Calculated properties

Task: estimate the r2SCAN+rVV10 with HSE06 band edges result for the Al_Zn defect in monoclinic As2 O4 Zn1 [No. 14] (at the chemical potential limit most favorable to the defect).
Answer: formation energy with the Fermi level at midgap 0.90 eV

Task: estimate the r2SCAN with HSE06 band edges result for the O_i defect in rhombohedral Ca2 O8 Pt3 [No. 166] (in equilibrium with the competing phases the host would decompose into) (remark: further charges may be stable).
Answer: formation energy with the Fermi level at midgap 1.71 eV

Task: estimate the r2SCAN with HSE06 band edges result for the Tl_Pb defect in monoclinic As1 Cs1 O4 Pb1 [No. 11] (at the chemical potential limit most favorable to the defect).
Answer: formation energy with the Fermi level at midgap 0.15 eV

Task: estimate the r2SCAN+rVV10 with HSE06 band edges result for the Sb_Sn defect in tetragonal Cu2 Mg1 Sn1 Te4 [No. 121] (at the chemical potential limit most favorable to the defect).
Answer: formation energy with the Fermi level at midgap 0.75 eV

Task: estimate the r2SCAN+rVV10 with HSE06 band edges result for the Hg_Cs defect in orthorhombic Cs1 Hg1 Li1 S2 [No. 67] (at the chemical potential limit most favorable to the defect).
Answer: formation energy with the Fermi level at midgap 0.82 eV

Q: What does r2SCAN+rVV10 with HSE06 band edges give for Ga on Ge's site in Cs2GeCl6 [Fm-3m] (in the growth that favours it most)?
A: The formation energy with the Fermi level at midgap is 1.30 eV.

Task: estimate the r2SCAN with HSE06 band edges result for the S_O defect in monoclinic As1 Au1 O4 [No. 15] (8f site at (0.02, 0.23, 0.07), in equilibrium with the host's decomposition products).
Answer: formation energy with the Fermi level at midgap 4.94 eV

Q: What does r2SCAN+rVV10 with HSE06 band edges give for the Li_Cd defect in tetragonal Cd1 Hg3 S4 [No. 121] (at the chemical potential limit most favorable to the defect)?
A: The formation energy with the Fermi level at midgap is 0.48 eV.